formula; system; method; effective coordination number around Ce; average length of bonds to Ce [angstrom]; effective coordination number around Hf; average length of bonds to Hf [angstrom]; effective coordination number around O; average length of bonds to O [angstrom]
nonpolar orthorhombic Pbcn polymorph of HfO₂ at an Ce cation fraction of 6.25%; polar-phase (001) in-plane lattice, ε_∥ = +1%, this phase in its lowest-energy epitaxial orientation, single quasirandom Hf₃₀Ce₂O₆₄ supercell; r2SCAN+rVV10; 5.9; 2.251; 5.9; 2.101; 2.9; 2.107